Simulation summary

Sc2Pt3Si2 in Pbam, neutral Si self-interstitial, supercell of 28 atoms by PBE => density of states N(E) averaged over approximately EF ± 0.4 eV 0.317 states/eV per atom
pentatantalum trisilicide in Fmmm by PBEsol => density of states N(E) averaged over approximately EF ± 0.4 eV 0.348 states/eV per atom
Sn2SeSTe2, nanosheet by RPBE+D3 => density of states N(E) averaged over approximately EF ± 0.4 eV 0.252 states/eV per atom
NbWS2Se2 in P-6m2, P substitutional on S, 1-in-8 replacement by optB88-vdW => density of states N(E) averaged over approximately EF ± 0.4 eV 0.470 states/eV per atom
copper thiogallate in Cm, Mg substitutional on Cu, 25% Mg doping, -1% biaxial strain in the (10-10) plane by PBEsol => density of states N(E) averaged over approximately EF ± 0.4 eV 0.195 states/eV per atom
NbMoSe3Te in P3m1 by PBE+rVV10L => density of states N(E) averaged over approximately EF ± 0.4 eV 0.476 states/eV per atom
LaAgSb2 in P4/nmm by WC => density of states N(E) averaged over approximately EF ± 0.4 eV 0.280 states/eV per atom
AuBe5-type ZrCu5 by LDA => density of states N(E) averaged over approximately EF ± 0.4 eV 0.456 states/eV per atom
Hf2ZrN2 in R-3m, Ti substitutional on Zr, 25% Ti substitution by LDA => density of states N(E) averaged over approximately EF ± 0.4 eV 0.468 states/eV per atom
HfZr6C2N5 in P1, neutral Zr vacancy (site 5 of 6), supercell of 28 atoms by PBE => density of states N(E) averaged over approximately EF ± 0.4 eV 0.218 states/eV per atom
Li4Sr in P63/mmc by vdW-DF => density of states N(E) averaged over approximately EF ± 0.4 eV 0.618 states/eV per atom
B5N3As2 in R3m, Sn substitutional on As (site 2 of 2), 16.7% Sn substitution by optB88-vdW => density of states N(E) averaged over approximately EF ± 0.4 eV 0.132 states/eV per atom
Hf2ZrTiN4 in P2/m, neutral Hf vacancy (site 2 of 2), 32-atom cell by PBEsol => density of states N(E) averaged over approximately EF ± 0.4 eV 0.328 states/eV per atom
C15 CaPt2, Zn substitutional on Pt, 1-in-16 replacement by PBE => density of states N(E) averaged over approximately EF ± 0.4 eV 0.567 states/eV per atom
WVS4 in P-6m2 by LDA => density of states N(E) averaged over approximately EF ± 0.4 eV 0.393 states/eV per atom, near-EF spin polarization -4.79 %, highest spin moment of any atom 0.261 μB
TiTaAl6 in Cmmm, vanadium substitutional on Ta, 1-in-4 replacement by r2SCAN => density of states N(E) averaged over approximately EF ± 0.4 eV 0.308 states/eV per atom
SnGe in F-43m, Sb substitutional on Sn, 1-in-16 replacement by PBEsol => density of states N(E) averaged over approximately EF ± 0.4 eV 0.137 states/eV per atom
TiCrC2 in R-3m by LDA => density of states N(E) averaged over approximately EF ± 0.4 eV 0.607 states/eV per atom
Ca5Si3 in Fmmm, Sn substitutional on Si (8-fold site), 1-in-12 replacement by PBEsol (remark: doubtful) => density of states N(E) averaged over approximately EF ± 0.4 eV 0.408 states/eV per atom
Pt2SSe2Te in Cm, neutral Te vacancy, supercell of 36 atoms by PBE => density of states N(E) averaged over approximately EF ± 0.4 eV 0.308 states/eV per atom
Hf2ZrTiNb2N6 in C2 by PBEsol => density of states N(E) averaged over approximately EF ± 0.4 eV 0.355 states/eV per atom, E_mix (ref. HfTiNbN3 and HfZrNbN3, both Imm2) 3.690 meV atom⁻¹
Li5TiNAs2 in P4/mmm by PBEsol => density of states N(E) averaged over approximately EF ± 0.4 eV 0.183 states/eV per atom
ZrTa2C3 in Pmmn by PBE => density of states N(E) averaged over approximately EF ± 0.4 eV 0.295 states/eV per atom
TiAgZn3P4 in P-43m, neutral P-on-Ti antisite, 36-atom cell by r2SCAN (remark: doubtful) => density of states N(E) averaged over approximately EF ± 0.4 eV 0.299 states/eV per atom